DFT results

Compound, Space group, Case, Theory, Result
tetragonal V-Co compound V₂Co₃, "I4/mmm, #139", at 16 GPa, GGA-PBEsol, DOS within ~0.2 eV of E_F 0.955 states/eV per atom; DOS spin polarization near E_F -18.99 %; highest spin magnetic moment among all atomic sites 1.049 μ_B
trigonal Ge₃SeS₅, "P3m1, #156", on the lattice of Pt3SeS5, SG4, DOS within ~0.2 eV of E_F 0.136 states/eV per atom
hexagonal Hf₄AlB₂Te, "P-6m2, #187", on the lattice of Hf4AlC2Te, GGA-PBEsol, DOS within ~0.2 eV of E_F 0.556 states/eV per atom
cubic Hf-Mo-V compound HfMoV₄, "F-43m, #216", -, r2SCAN+D3(BJ)-ATM, DOS within ~0.2 eV of E_F 1.566 states/eV per atom
tetragonal magnesium nickel gold nitride (MgNi₂AuN), "P4/mmm, #123", -, DFT-LDA, DOS within ~0.2 eV of E_F 0.728 states/eV per atom
tetragonal Nb-Co-Ir compound Nb₄Co₃Ir, "I4/mmm, #139", -, HSE, DOS within ~0.2 eV of E_F 0.761 states/eV per atom
rhombohedral cadmium tin arsenide (CdSn₂As₂), "R-3m, #166", +3% shear strain between [11-20] and [1-100], r²SCAN, DOS within ~0.2 eV of E_F 0.265 states/eV per atom; strain energy per atom 1.943 meV per atom; tangential stress 0.884 GPa
tetragonal La-Cu-Al compound LaCuAl₃, "I4mm, #107", -, r2SCAN+SOC, DOS within ~0.2 eV of E_F 0.261 states/eV per atom
rhombohedral Y-Au-Zn-Al compound Y₄AuZn₂Al, "R-3m, #166", -, rVV10, DOS within ~0.2 eV of E_F 0.774 states/eV per atom
Sr2Fe2OS2Cl2, I4/mmm, -, GGA-PBEsol, DOS within ~0.2 eV of E_F 0.425 states/eV per atom; DOS spin polarization near E_F -62.27 %; Hill shear modulus 18.11 GPa; Young's modulus (Voigt–Reuss–Hill average) 49.76 GPa; elastic stiffness constant C11 97.82 GPa; elastic stiffness constant C12 95.00 GPa
Ti2AlSb3, P-4m2, -, optB86b-vdW+SOC, DOS within ~0.2 eV of E_F 0.509 states/eV per atom
orthorhombic molybdenum silicide (MoSi), "Cmcm, #63", -, AM05, DOS within ~0.2 eV of E_F 0.483 states/eV per atom; Fermi-surface average of v_F 3.459 10⁵ m/s
monoclinic vanadium molybdenum silicide (VMoSi₄), "C2/m, #12", on the lattice of TaMoSi4, vdW-DF-C09, DOS within ~0.2 eV of E_F 0.380 states/eV per atom
Ta3Nb5Au2, Amm2, -, N12, DOS within ~0.2 eV of E_F 0.916 states/eV per atom
trigonal TaNbSiC₃, "P3m1, #156", -, PBEsol+SOC, DOS within ~0.2 eV of E_F 0.491 states/eV per atom
rhombohedral sodium germanide (Na₅Ge₂), "R-3m, #166", -, GGA-PBEsol, DOS within ~0.2 eV of E_F 0.269 states/eV per atom; Hill shear modulus 10.06 GPa; Young's modulus (Voigt–Reuss–Hill average) 25.86 GPa; elastic stiffness constant C11 44.92 GPa; elastic stiffness constant C12 14.96 GPa; elastic stiffness constant C13 2.30 GPa
tetragonal scandium hafnium indium carbide (Sc₂HfInC), "P4/mmm, #123", "+1.5% uniaxial strain along [110], other dimensions held", LDA+SOC, DOS within ~0.2 eV of E_F 0.433 states/eV per atom
trigonal strontium aluminum zinc silicide (SrAlZn₂Si₂), "P-3m1, #164", on the lattice of SrMgZn2Si2, DFT-LDA, DOS within ~0.2 eV of E_F 0.286 states/eV per atom
tetragonal La-Ru-Ga compound LaRu₂Ga₂, "I4/mmm, #139", -, LDA+SOC, DOS within ~0.2 eV of E_F 0.769 states/eV per atom
tetragonal Ti-Pd-Cu compound TiPd₂Cu, "I4/mmm, #139", on the lattice of HfPd2Cu, vdW-DF3-opt2, DOS within ~0.2 eV of E_F 0.525 states/eV per atom; Fermi-surface average of v_F 3.817 10⁵ m/s
hexagonal Zr-Ag-Al compound ZrAgAl, "P-6m2, #187", -, SOGGA, DOS within ~0.2 eV of E_F 0.708 states/eV per atom; Fermi-surface average of v_F 3.554 10⁵ m/s; Hill shear modulus 63.99 GPa; Young's modulus (Voigt–Reuss–Hill average) 163.1 GPa; elastic stiffness constant C11 225.9 GPa; elastic stiffness constant C12 79.59 GPa
tetragonal Al₅N₄Sb, "I-4m2, #119", -, r2SCAN-L, DOS within ~0.2 eV of E_F 0.217 states/eV per atom
hexagonal La-Ag-Al compound LaAg₂Al₃, "P6/mmm, #191", -, SCAN, DOS within ~0.2 eV of E_F 0.281 states/eV per atom
SrZn2AlGe, I4mm, -, HSE, DOS within ~0.2 eV of E_F 0.194 states/eV per atom; Hill shear modulus 47.38 GPa; Young's modulus (Voigt–Reuss–Hill average) 111.4 GPa; elastic stiffness constant C11 111.1 GPa; elastic stiffness constant C12 24.02 GPa; elastic stiffness constant C13 29.41 GPa
orthorhombic titanium vanadium molybdenum nitride (Ti₂VMoN₂), "Imm2, #44", -3% uniaxial strain along [001], r2SCAN+rVV10, DOS within ~0.2 eV of E_F 0.664 states/eV per atom; strain energy per atom 6.354 meV per atom; σ_uniaxial (tensile > 0) -5.423 GPa
L12 Pt₃Al, -, -, rSCAN, DOS within ~0.2 eV of E_F 0.677 states/eV per atom; Fermi-surface average of v_F 4.054 10⁵ m/s
tetragonal barium nitride (BaN₂), "I4/mmm, #139", -, vdW-DF-C09, "DOS within ~0.2 eV of E_F 0.569 states/eV per atom; Fermi-surface average of v_F 5.415 10⁵ m/s; free-carrier plasma energy averaged over all directions 5.235 eV; in-plane Drude plasma frequency 4.456 eV; c-axis unscreened plasma energy 6.520 eV; bulk resistivity × MFP, directional mean 10.60 10⁻¹⁶ Ω m²"
orthorhombic WOF₃, "Cmcm, #63", "+2.4% biaxial strain in the (100) plane, other dimensions held", LAK, DOS within ~0.2 eV of E_F 0.701 states/eV per atom
PdAuMg, I4mm, -, SOGGA11, DOS within ~0.2 eV of E_F 0.346 states/eV per atom; Fermi-surface average of v_F 7.896 10⁵ m/s
MgAgCuIn, F-43m, -, HISS+SOC, DOS within ~0.2 eV of E_F 0.169 states/eV per atom; Fermi-surface average of v_F 16.32 10⁵ m/s
CsNaIn2Si2, P4mm, -, GAM, DOS within ~0.2 eV of E_F 0.161 states/eV per atom
monoclinic Ni-Al compound NiAl₇, "C2/m, #12", -, SCAN, DOS within ~0.2 eV of E_F 0.365 states/eV per atom